{"formula": "single Zn atom on freestanding pristine monolayer 1H-MoS2", "xc": "r²SCAN+rVV10", "remark": "not checked against measurements", "Eb for penetration through the sheet, from the landing site [eV]": 5.18}
{"formula": "single V atom on freestanding graphene with a H-terminated four-atom hole (one C and its three neighbours), one H on each of 6 rim atoms", "xc": "RPBE on r²SCAN+rVV10 geometries", "remark": "not checked against measurements; may not be converged; leaving the opening costs more", "Eb for penetration through the sheet, from the landing site [eV]": 0.54}
{"formula": "Rh adatom on a free-standing 1H-WS2 monolayer with two neighbouring V_S2 column vacancies, top and bottom S missing in each", "xc": "HSE06+rVV10 on r²SCAN+rVV10 geometries", "remark": "not checked against measurements", "Eb for penetration through the sheet, from the landing site [eV]": 2.26}
{"formula": "one Mn atom on free-standing monolayer 1H-TaS2 with one S vacancy in the upper face", "xc": "rev-vdW-DF2", "remark": "not checked against measurements; assumes that the spin changes freely", "Ea for penetration of the sheet from above, from the landing site [eV]": 2.06, "crossing barrier from the lower face to the upper face, with the landed adatom as initial state [eV]": 2.26}
{"formula": "individual Cd atom on a free-standing graphene membrane with one C vacancy, its 3 undercoordinated neighbours replaced by N", "xc": "RPBE on r²SCAN+rVV10 geometries", "remark": "not checked against measurements", "Eb for penetration through the sheet, from the landing site [eV]": 4.90}
{"formula": "one Ag atom on free-standing graphene with a single C vacancy, at 4% biaxial tension", "xc": "HSE06+rVV10 on r²SCAN+rVV10 geometries", "remark": "not checked against measurements; leaving the opening costs more", "Eb for penetration through the sheet, from the landing site [eV]": 1.71}
{"formula": "Ir adatom on free-standing graphene with a hexavacancy (one six-membered ring missing) whose 6 rim atoms are replaced by O", "xc": "HSE06+rVV10 on r²SCAN+rVV10 geometries", "remark": "not checked against measurements; assumes that the spin changes freely", "Eb for penetration through the sheet, from the landing site [eV]": 1.93}
{"formula": "Li adatom on a free-standing 1H-WS2 monolayer with two neighbouring V_S2 column vacancies, top and bottom S missing in each", "xc": "r²SCAN+rVV10", "remark": "not checked against measurements; the top is a crossing of two electronic states", "Eb for penetration through the sheet, from the landing site [eV]": 3.11}
{"formula": "one Pd atom on free-standing monolayer 1H-MoS2 with O in place of one S of the upper face", "xc": "rev-vdW-DF2 on r²SCAN+rVV10 geometries", "remark": "not checked against measurements; the top is a crossing of two electronic states", "Ea for penetration of the sheet from above, from the landing site [eV]": 5.11, "crossing barrier from the lower face to the upper face, with the landed adatom as initial state [eV]": 5.35}
{"formula": "one Cs atom on free-standing monolayer 1T-PtSe2 with one Se vacancy in the upper face", "xc": "RPBE on r²SCAN+rVV10 geometries", "remark": "not checked against measurements", "Ea for penetration of the sheet from above, from the landing site [eV]": 5.29, "crossing barrier from the lower face to the upper face, with the landed adatom as initial state [eV]": 4.90}
{"formula": "Sr adatom on free-standing graphene with a hexavacancy (one six-membered ring missing) whose 6 rim atoms are replaced by N", "xc": "r²SCAN+rVV10", "remark": "not checked against measurements; the atom falls into the opening, which then holds it; leaving the opening costs more", "Eb for penetration through the sheet, from the landing site [eV]": 0.00}
{"formula": "one iron atom on an unsupported, defect-free hexagonal bilayer of SiO2", "xc": "RPBE on r²SCAN+rVV10 geometries", "remark": "not checked against measurements", "Eb for penetration through the sheet, from the landing site [eV]": 0.87}
{"formula": "single Au atom on freestanding pristine monolayer 1H-WS2", "xc": "r²SCAN+rVV10", "remark": "not checked against measurements", "Eb for penetration through the sheet, from the landing site [eV]": 7.14}
{"formula": "one Fe atom on free-standing graphene with a 21.8° tilt boundary of pentagons and heptagons", "xc": "RPBE on r²SCAN+rVV10 geometries", "remark": "not checked against measurements", "Eb for penetration through the sheet, from the landing site [eV]": 3.73}
{"formula": "Zn adatom on free-standing graphene with a hexavacancy (one six-membered ring missing) whose 6 rim atoms are replaced by N", "xc": "r²SCAN+rVV10", "remark": "not checked against measurements; the atom falls into the opening, which then holds it; leaving the opening costs more", "Eb for penetration through the sheet, from the landing site [eV]": 0.00}
{"formula": "W on free-standing graphene with a 21.8° tilt GB (5-7 defects)", "xc": "rev-vdW-DF2 on r²SCAN+rVV10 geometries", "remark": "not checked against measurements; assumes that the spin changes freely", "Eb for penetration through the sheet, from the landing site [eV]": 2.43}
{"formula": "lone cesium (Cs) atom on free-standing monolayer hexagonal BN with a single B vacancy whose 3 surrounding atoms are O-substituted", "xc": "rev-vdW-DF2 on r²SCAN+rVV10 geometries", "remark": "not checked against measurements", "Eb for penetration through the sheet, from the landing site [eV]": 7.13}
{"formula": "individual Ta atom on a free-standing 1H-WSe2 monolayer in which O occupies one Se site of the upper Se plane", "xc": "HSE06+rVV10 on r²SCAN+rVV10 geometries", "remark": "not checked against measurements; a trap on the path costs more to leave; from below, a trap on the path costs more to leave; the highest hop lies on one face, not in the crossing; assumes that the spin changes freely", "Ea for penetration of the sheet from above, from the landing site [eV]": 2.45, "crossing barrier from the lower face to the upper face, with the landed adatom as initial state [eV]": 0.04}
{"formula": "one calcium atom on an unsupported 1H-phase MoS2 monolayer with one sulfur vacancy on the upper side", "xc": "rev-vdW-DF2 on r²SCAN+rVV10 geometries", "remark": "not checked against measurements; an electronic state is unsure", "Ea for penetration of the sheet from above, from the landing site [eV]": 7.16, "crossing barrier from the lower face to the upper face, with the landed adatom as initial state [eV]": 5.98}
{"formula": "single Ta atom on freestanding monolayer h-BN with a divacancy", "xc": "RPBE on r²SCAN+rVV10 geometries", "remark": "not checked against measurements; leaving the opening costs more", "Eb for penetration through the sheet, from the landing site [eV]": 1.02}
{"formula": "one Mo atom on free-standing graphene with a 21.8° tilt boundary of pentagons and heptagons", "xc": "r²SCAN+rVV10", "remark": "not checked against measurements; assumes that the spin changes freely", "Eb for penetration through the sheet, from the landing site [eV]": 4.69}
{"formula": "one Cd atom on free-standing monolayer h-BN with a 21.8° tilt boundary of pentagons and heptagons, with B-B bonds", "xc": "rev-vdW-DF2 on r²SCAN+rVV10 geometries", "remark": "not checked against measurements", "Ea for penetration of the sheet from above, from the landing site [eV]": 7.52, "crossing barrier from the lower face to the upper face, with the landed adatom as initial state [eV]": 7.53}
{"formula": "one Ta atom on free-standing monolayer 1H-MoSe2 with one Se vacancy in the upper face", "xc": "rev-vdW-DF2 on r²SCAN+rVV10 geometries", "remark": "not checked against measurements; the path crosses beside the opening; from below, a trap on the path costs more to leave; assumes that the spin changes freely", "Ea for penetration of the sheet from above, from the landing site [eV]": 4.49}
{"formula": "Cs single atom on pristine 1T-phase HfS2 monolayer, free-standing", "xc": "RPBE on r²SCAN+rVV10 geometries", "remark": "not checked against measurements; may not be converged", "Eb for penetration through the sheet, from the landing site [eV]": 7.79}
{"formula": "one Mo atom on free-standing monolayer 1H-MoS2 with Re in place of one Mo", "xc": "HSE06+rVV10 on r²SCAN+rVV10 geometries", "remark": "not checked against measurements; a trap on the path costs more to leave; assumes that the spin changes freely", "Eb for penetration through the sheet, from the landing site [eV]": 1.05}
{"formula": "one Fe atom on free-standing monolayer 1H-MoS2 with three empty S columns about one ring", "xc": "rev-vdW-DF2 on r²SCAN+rVV10 geometries", "remark": "not checked against measurements; assumes that the spin changes freely; leaving the opening costs more", "Eb for penetration through the sheet, from the landing site [eV]": 0.90}
{"formula": "one zirconium atom on an unsupported 1H-phase WS2 monolayer with one sulfur vacancy on the upper side", "xc": "RPBE on r²SCAN+rVV10 geometries", "remark": "not checked against measurements", "Ea for penetration of the sheet from above, from the landing site [eV]": 7.17, "crossing barrier from the lower face to the upper face, with the landed adatom as initial state [eV]": 3.93}
{"formula": "Ru single atom + V_S(top) in free-standing GaS monolayer", "xc": "HSE06+rVV10 on r²SCAN+rVV10 geometries", "remark": "not checked against measurements; a trap on the path costs more to leave; from below, a trap on the path costs more to leave; the highest hop lies on one face, not in the crossing; leaving the opening costs more", "Ea for penetration of the sheet from above, from the landing site [eV]": 2.89, "crossing barrier from the lower face to the upper face, with the landed adatom as initial state [eV]": 0.05}
{"formula": "lone platinum (Pt) atom on free-standing monolayer hexagonal BN with a single B vacancy whose 3 surrounding atoms are O-substituted", "xc": "r²SCAN+rVV10", "remark": "not checked against measurements", "Eb for penetration through the sheet, from the landing site [eV]": 2.05}
{"formula": "one Cs atom on free-standing graphene with a six-atom hole (one ring) whose 6 rim atoms are replaced by O", "xc": "RPBE on r²SCAN+rVV10 geometries", "remark": "not checked against measurements; leaving the opening costs more", "Eb for penetration through the sheet, from the landing site [eV]": 0.55}
{"formula": "isolated Ni atom on substrate-free 1H-MoTe2 single layer with a through-thickness Te divacancy, one Te atom missing from each face at the same lateral site", "xc": "RPBE on r²SCAN+rVV10 geometries", "remark": "not checked against measurements", "Eb for penetration through the sheet, from the landing site [eV]": 0.78}
{"formula": "Co single atom on defective free-standing 1H-WS2 monolayer with a seven-atom vacancy (1 W + its 6 S neighbours)", "xc": "r²SCAN+rVV10", "remark": "not checked against measurements; the empty opening is metastable; the atom falls into the opening, which then holds it; leaving the opening costs more", "Eb for penetration through the sheet, from the landing site [eV]": 0.00}